DFT results

trigonal platinum cobalt germanide PtCoGe (P3m1) by GGA-PBEsol -> lattice constant a 4.039 Å, lattice constant c 5.704 Å, density 13.46 g/cm³, mean distance to the nearest neighbour 2.404 Å, shortest distance between two atoms 2.271 Å
Zr2Zn3Al3 (Pmmm), Hf substituting for Zr, 1 in 8 by HSE06 -> substitution energy 0.42 eV
rhombohedral Pb2Bi3LaSn2O12 (R3) by GGA-PBEsol -> hole mass (harmonic mean over directions) 1.893 m_e
orthorhombic Mg-In-Bi compound Mg2InBi (Pmmn) by r²SCAN (remark: doubtful) -> density of states within about 0.2 eV of the Fermi level 0.393 states/eV per atom
monoclinic Ca-Au-Sn compound Ca2Au9Sn (C2/m), point defect Cd_Au (6-fold site), 1 out of 27 by GGA-PBEsol (remark: doubtful: two programs disagree under PBEsol) -> substitution energy 0.18 eV
orthorhombic TiZr2GeO8 (C222), point defect Nb_Ti, 1 out of 4 by HSE06 (remark: doubtful: the result may owe much to the strain of another method's geometry) -> computed widest gap near the Fermi level 3.642 eV, computed gap between filled and empty levels 0.316 eV
tetragonal scandium platinum copper silicide Sc2Pt3CuSi4 (P-4m2) by HSE06 -> density of states within about 0.4 eV of the Fermi level 0.366 states/eV per atom
Ca3ScAu4 (P4/mmm), Ga substituting for Au (14-fold site), 1 in 16 by HSE06 (remark: doubtful) -> density of states within about 0.4 eV of the Fermi level 0.476 states/eV per atom
monoclinic Pt-Au-Cu compound Pt3Au2Cu4 (100) surface (C2/m), 16.0-Å-thick slab by GGA-PBEsol -> density of states within about 0.2 eV of the Fermi level 0.532 states/eV per atom
tetragonal Ir-Pt compound Ir4Pt5 (110) surface (I4/mmm), 11.7-Å-thick slab by v2-sregTM -> work function 5.65 eV
GeSi7 (R-3m), under +0.8% of biaxial strain in the (0001) plane ({111} on the underlying cubic axes) by PBEsol+D3(BJ) -> density of states within about 0.4 eV of the Fermi level 0.462 states/eV per atom
Cr4SbSe8 (R-3m), neutral Se vacancy (3-fold site), 26-atom cell by HSE06 -> net spin moment of the cell 24 μB, largest spin moment on one atom 3.387 μB